First-principles data

With HSE06-D3(BJ)//r²SCAN+rVV10, we obtain for the etch step F2(g) → F (on its neighbour Si and a further Si) + F (on its neighbour Si), with the surface's Si-Si parted (the first reaction of F2 near the Ge-Si dimer bond of (*Si)2(*SiF)GeF) on (100)-(2×1) Si0.5Ge0.5 with one F on each dimer atom (bonded neighbors of one Ge in the initial state: F (1.74 Å), Si (2.40 Å), Si (2.41 Å), Si (2.46 Å), lateral cell area 1.22 nm²) (remark: r2SCAN+rVV10 missed its lab check on barriers; another bond may react more easily; one random arrangement of the alloy; the saddle may be that of another motion) an activation barrier (from the adsorbed state) of 0.08 eV, a transition-state energy (relative to the separated reactants) of 0.06 eV, a reverse barrier of 6.08 eV and an overall barrier (largest rise from any state to a later one) of 0.08 eV.
Calculations on the reaction OH* + aniline → NHPh* + H2O on silicon (100)-(2×1) surface in which every dimer carries one OH group and one hydrogen atom (OH always on the same side of the row) (1.18 nm² of surface per supercell) with r²SCAN+rVV10 (remark: this method missed its lab check on barriers) yield an activation barrier (from the adsorbed state) of 1.56 eV and a transition-state energy (relative to the separated reactants) of 0.79 eV.
With ωB97M-V//r²SCAN+rVV10, we obtain for the reaction Ru(tmm)(CO)3 → Ru(tmm)(CO)2* + CO (Ru(tmm)(CO)3 = tricarbonyl(trimethylenemethane)ruthenium) on dried a-SiO2 substrate with strained Si exposed at the surface and free OH at 1.4 groups/nm² (1.45 nm² of surface per supercell) (remark: r2SCAN+rVV10 missed its lab check on barriers; a lower path may exist; one patch of a glass that a learned potential made; the slab has a lower form) an activation barrier (from the adsorbed state) of 1.73 eV and a transition-state energy (relative to the separated reactants) of 0.99 eV.
With r²SCAN+rVV10, we obtain for the reaction C2H5O* + H2O → EtOH + OH* at a full inhibitor layer of ethanol (bound by EtOH → C2H5O* + ½ H2; 5.7 per nm²) on bare Ru(0001) (1.57 nm² cell) (remark: this method missed its lab check on layers' densities and losses; a barrierless path may exist; includes a rearrangement of the surface) an activation barrier (from the adsorbed state) of 0.07 eV.
With ωB97M-V//r²SCAN+rVV10, we obtain for the reaction O-H* + PH2(tBu) → O-PH(tBu)* + H2 (PH2(tBu) = (tert-butyl)phosphine) on amorphous Si2N2O slab bearing NH2 (1.7 nm⁻²), OH (3.4 nm⁻²) and NH (3.4 nm⁻²) (1.18 nm² of surface per supercell) (remark: r2SCAN+rVV10 missed its lab check on barriers; its edge-sharing tetrahedra may be unusually reactive; one patch of a glass that a learned potential made; the slab has a lower form) an activation barrier (from the adsorbed state) of 2.72 eV and a transition-state energy (relative to the separated reactants) of 2.14 eV.
With optB88-vdW//r²SCAN+rVV10, we obtain for the reaction Ru(dmbd)(CO)3 → Ru(CO)3* + dmbd* (Ru(dmbd)(CO)3 = tricarbonyl(2,3-dimethylbutadiene)ruthenium) at a full inhibitor layer of butanethiol (bound by BuSH → C4H9S* + ½ H2; 5.6 per nm²) on bare TiN(100) (1.78 nm² cell) (remark: not checked against measurements; from a constrained structure, not a true saddle; its electronic state is in doubt; the inhibitors move aside, over an unknown barrier; the reference layer relaxed to a lower form) an activation barrier (from the adsorbed state) of 6.51 eV.
Calculations on the etch step (*N)2SiF2 + HF(g) + NH3(g) → (*N)SiF3 + *NH + NH3(g) (HF breaking the Si-N back bond, with NH3 as the proton's relay; once the site has reacted with 1 HF) on a-Si3N4 surface at coverages of 4.3 nm⁻² for NH2 and 4.3 nm⁻² for NH (attack on the 1.75 Å bond of the Si with pre-reaction bonds to F (1.59, 1.61 Å) and N (1.73, 1.75 Å), in a cell of 1.16 nm²) with HSE06-D3(BJ)//r²SCAN+rVV10 (remark: r2SCAN+rVV10 missed its lab check on barriers; a lower path may exist; its edge-sharing tetrahedra may be unusually reactive; one patch of a glass that a learned potential made; one site of one small amorphous model; the surface is metastable, as it has a lower form) yield an activation barrier (from the adsorbed state) of 1.44 eV, a transition-state energy (relative to the separated reactants) of 0.23 eV and a reverse barrier (from the adsorbed products) of 1.96 eV.
Calculations on the reaction Mg-O + H2O → Mg-OH + H-O of one molecule with one Mg-O bond in vitreous MgAl2O4 (at one 2.14 Å bond picked for a low product, with the attacked Mg bonded to 5 O, and the leaving O to 2 Al and 2 Mg at angles of 106°, 116° and 130° to the bond) with r²SCAN on r²SCAN+rVV10 geometries (remark: barely checked against measurements; a learned potential made the glass; other bonds change too; probably about 0.2 eV too low, to judge by coupled cluster on molecules; the search is unsure in glasses with a metal) yield an activation barrier (from the molecule's lowest state beside the bond) of 0.46 eV.
With r²SCAN+rVV10, we obtain for the etch step F2(g) → F (near the surface, with no covalent bond to it) + F (on its neighbour Si), with the surface's C-Si parted (the first reaction of F2 near the C-Si back bond of (*Si)3CF) on 4H-SiC(000-1), with one F on each top C atom (periodic surface cell, 0.98 nm² in area) (remark: this method missed its lab check on barriers; another bond may react more easily; on the hexagonally stacked one of this polytype's two terraces) an activation barrier (from the adsorbed state) of 0.98 eV, a transition-state energy (relative to the separated reactants) of 0.87 eV, a reverse barrier of 1.55 eV and an overall barrier (largest rise from any state to a later one) of 0.98 eV.
Calculations on the reaction Si2H6(g) → SiH3* + SiH3* (dissociative adsorption; SiH3 goes to the Ge adatom and SiH3 to the Ge rest atom) at an adatom and the nearest rest atom (bare Ge and bare Ge) on clean Ge(111)-2×2 adatom surface (slab model with a 1.66 nm² lateral cell) with r²SCAN+rVV10 (remark: this method missed its lab check on barriers) yield an activation barrier (from the adsorbed state) of 0.78 eV, a transition-state energy (relative to the separated reactants) of 0.43 eV, a reverse barrier of 1.74 eV and an overall barrier (largest rise from any state to a later one) of 0.78 eV.
Calculations on the reaction OH* + aniline → NHPh* + H2O on amorphous WO3 with 4.1 OH/nm² (model of the native oxide on W) (1.46 nm² of surface per supercell) with optB88-vdW//r²SCAN+rVV10 (remark: r2SCAN+rVV10 missed its lab check on barriers; from a constrained structure, not a true saddle; one patch of a glass that a learned potential made) yield an activation barrier (from the adsorbed state) of 1.77 eV and a transition-state energy (relative to the separated reactants) of 0.58 eV.
Calculations on the reaction OH* + PhSH → SPh* + H2O (PhSH = benzenethiol) on a-HfO2 with an OH site density of 6.7 sites/nm² (1.19 nm² of surface per supercell) with optB88-vdW//r²SCAN+rVV10 (remark: r2SCAN+rVV10 missed its lab check on barriers; an approximate top, which may be no true saddle; one patch of a glass that a learned potential made) yield an activation barrier (from the adsorbed state) of 0.13 eV and a transition-state energy (relative to the separated reactants) of -0.99 eV.
With rev-vdW-DF2//r²SCAN+rVV10, we obtain for the ligand transfer F* + Al(CH3)3 → CH3* + AlF(CH3)2, which hands CH3 to a top Zr atom (originally bonded to 6 F) on β-ZrF4(100) (1.54 nm² cell) (remark: r2SCAN+rVV10 missed its lab check on barriers; a higher saddle may lie on the way; a lower path may exist) an activation barrier (from the adsorbed state) of 0.17 eV, a transition-state energy (relative to the separated reactants) of -0.90 eV, a reverse barrier (from the adsorbed products) of 0.42 eV and an overall barrier (largest rise from any state to a later one, desorption included) of 1.61 eV.
With rev-vdW-DF2//r²SCAN+rVV10, we obtain for the reaction Cl* + H* → HCl (ligand's removal by adsorbed hydrogen; following HCl → Cl* + H*) on bare Mo(110) (1.12 nm² cell) (remark: not checked against measurements; no saddle was found) an activation barrier of 2.84 eV.
With r²SCAN+rVV10, we obtain for the etch step *WOCl3 + *Cl → WOCl4(g) (the W is an adatom, and takes Cl from the terrace) on W(110) + 5.3 Cl nm⁻² (terrace) (periodic surface cell, 1.13 nm² in area) (remark: not checked against measurements) an activation barrier of 0.77 eV, a reverse barrier (from an intermediate) of 0.27 eV and an overall barrier (largest rise from any state to a later one, desorption included) of 5.37 eV.
Calculations on the reaction Si-OH + HF → Si-F + H2O of one molecule with one Si-OH bond in Si36O75H6 model of amorphous SiO2 with a 1:6 OH-to-Si ratio (one 1.62 Å bond chosen for a low-energy saddle point, first coordination shell 4 O around the attacked Si and 1 H + 1 Si around the leaving O, whose bond angle is 122°) with PBE0-D3(BJ) on r²SCAN+rVV10 geometries (remark: barely checked against measurements; the glass is a bond-switching model; probably about 0.2 eV too low, to judge by coupled cluster on molecules; the highest of 2 saddles) yield an activation barrier (from the molecule's lowest state beside the bond) of 0.97 eV.
With r²SCAN+rVV10, we obtain for the etch step *AsH + HCl(g) → Cl (on 2 Ga) + *AsH-H (HCl splitting its H-Cl bond) on GaAs(100)-(2×2), ending in As dimers with one H each (periodic surface cell, 1.28 nm² in area) (remark: not checked against measurements) an activation barrier (from the adsorbed state) of 0.89 eV, a transition-state energy (relative to the separated reactants) of 0.56 eV, a reverse barrier of 1.24 eV and an overall barrier (largest rise from any state to a later one) of 0.89 eV.
Calculations on the reaction O-H* + MoO2Br2 → O-MoO2Br* + HBr on amorphous Ta2O5 with 4.7 OH per nm² (1.27 nm² cell) with rev-vdW-DF2//r²SCAN+rVV10 (remark: r2SCAN+rVV10 missed its lab check on barriers; a lower path may exist; includes a surface proton's move; one patch of a glass that a learned potential made; the slab has a lower form) yield an activation barrier (from the adsorbed state) of 0.59 eV.
With optB88-vdW//r²SCAN+rVV10, we obtain for the reaction FC6H4NH2 → C6H5FN* + H* (by N-H scission) on bare Cu(111) (0.88 nm² cell) (remark: r2SCAN+rVV10 missed its lab check on barriers) an activation barrier (from the adsorbed state) of 1.72 eV and a transition-state energy (relative to the separated reactants) of 0.73 eV.
Calculations on the etch step F2(g) → F (on 1 O) + F (on 1 Ti) (F2 breaking its F-F bond) on bare rutile-phase TiO2(110) slab (periodic surface cell, 1.15 nm² in area) with rev-vdW-DF2//r²SCAN+rVV10 (remark: not checked against measurements; a barrierless path may exist; sensitive to the slab's thickness) yield an activation barrier (from the adsorbed state) of 0.01 eV, a transition-state energy (relative to the separated reactants) of -0.20 eV, a reverse barrier of 2.29 eV and an overall barrier (largest rise from any state to a later one) of 0.01 eV.